Calculated properties

A tungsten substitutional on zirconium (site 3 of 5) in ScZr12Zn3 intermetallic [P4/mmm, tetragonal] (1 in 24) was studied in HSE06, where its substitution energy equals 0.97 eV.

A zinc substitutional on copper in CuF6Sb [P-31c, trigonal] (1 in 6) was studied in r2SCAN, where its lattice constant a equals 5.153 Å, its lattice constant c equals 9.710 Å, its mean distance from the doped site to its 6 nearest neighbours equals 2.043 Å and its change in volume per atom equals -0.589 %.

Within r2SCAN, CN4NbW4 [P3m1, trigonal] is found to have an energy of formation of -0.37 eV per atom.

V2CrCo [P4/mmm] was studied in PBEsol, where its bulk modulus equals 234 GPa.

A neutral silicon-site vacancy (site 2 of 5) in ordered Sn0.375Si0.625 [Pm, monoclinic] (32-atom cell, Sn-rich) was studied in rMS-RPBEl (remark: doubtful: it includes the strain energy of another functional's geometry), where its defect formation energy equals 1.93 eV.

Within PBEsol, a neutral oxygen interstitial defect in Hf3CrAl2C2 (hafnium chromium aluminum carbide) [P3m1, trigonal] (32-atom cell, from the pure elements) is found to have a defect formation energy of -4.20 eV.

Within MACE-MPA-0 (machine-learned potential), the (101) facet of Fe3Co4 intermetallic [I4/mmm, tetragonal] (8.3 Å film) is found to have a surface energy of 2.61 J/m².

Sn substituting for Bi (site 2 of 2) in IrBi2O6 [Pc] (12.5% Sn) was studied in r2SCAN, where its mean distance from the doped site to its 6 nearest neighbours equals 2.085 Å.

Mg5La4Y [P4/mmm] was studied in HSE06 (remark: doubtful: it includes the strain energy of another functional's geometry), where its energy of formation equals -0.16 eV per atom.

Within r2SCAN, the (100) surface of In5P3Sb2 [C2] (14.5 Å film) is found to have an electron affinity of 3.42 eV.

Within r²SCAN+rVV10, a gold substitutional on palladium in MnFe5PtPd intermetallic [Amm2, orthorhombic] (1 in 4) is found to have a density of states within about 0.4 eV of the Fermi level of 0.633 states/eV per atom, a spin polarisation near the Fermi level of -55.18 %, a net spin moment of the cell of 76.53 μB and a largest spin moment on one atom of 3.823 μB.

The (100) facet of Cs2UO4 (cesium uranium oxide) [I4/mmm, tetragonal] (4.4 Å film) was studied in PBEsol, where its ionization potential equals 3.72 eV.

Within r2SCAN, a tungsten substitutional on iron in FeIr3 intermetallic [P4/mmm, tetragonal] (1 in 8) is found to have a density of states within about 0.4 eV of the Fermi level of 0.850 states/eV per atom, a spin polarisation near the Fermi level of 3.07 %, a net spin moment of the cell of 3.706 μB and a largest spin moment on one atom of 3.276 μB.

FeCo2Ga intermetallic [Fm-3m, cubic] was studied in optB86b-vdW+SOC, where its density of states within about 0.4 eV of the Fermi level equals 0.549 states/eV per atom, its largest spin moment on one atom equals 2.716 μB and its largest orbital moment on one atom, in size equals 0.053 μB.

Within PBEsol, Ca6Mg2N (calcium magnesium nitride) [Fm-3m, cubic] is found to have an energy of formation of -0.33 eV per atom.

Within r²SCAN-L, ordered Mg0.5Hg0.5Te [P3m1, trigonal] is found to have a calculated widest gap near the Fermi level of 0.549 eV and a calculated gap between filled and empty levels of 0.549 eV.

A neutral aluminum antisite on the antimony site in AlC2SbZr4 [P-6m2, hexagonal] (32-atom cell) was studied in BEEF-vdW, where its density of states within about 0.4 eV of the Fermi level equals 0.388 states/eV per atom.

RuO2 (ruthenium oxide) [P4_2/mnm, tetragonal] was studied in r2SCAN, where its density of states within about 0.2 eV of the Fermi level equals 0.506 states/eV per atom.

Within HSE06, a neutral gallium-site vacancy (9-fold site) in Sr2IrGa2 intermetallic [C2/m, monoclinic] (30-atom cell) is found to have a density of states within about 0.4 eV of the Fermi level of 0.542 states/eV per atom.

B2Ba2CdO6(100) [C2/m, monoclinic] (12.7 Å film) was studied in HSE03, where its electron affinity equals 1.07 eV.

A neutral H interstitial in GeSi2 [I41/amd] (30-atom cell) was studied in HSE06, where its calculated widest gap near the Fermi level equals 0.843 eV and its calculated gap between filled and empty levels equals 0.000 eV.

Within rMGGAC, the (11-20) facet of RhPd intermetallic [P3m1, trigonal] (9.5 Å film) is found to have a work function of 4.62 eV.

Within r2SCAN, a nitrogen substitutional on oxygen (site 1 of 8) in ordered Hf0.5Ti0.5NbO4 [Pm, monoclinic] (1 in 16) is found to have a lattice constant a of 6.434 Å, a lattice constant b of 4.004 Å, a lattice constant c of 8.617 Å, a mean distance from the doped site to its 3 nearest neighbours of 1.958 Å and a change in volume per atom of 1.167 %.

A (100) slab of Sr2Pd2Bi3 intermetallic (about 11 Å thick (on the ordered crystal's own axes), with As for the outermost Bi) was studied in HSE06, where its calculated band gap equals 0.00 eV.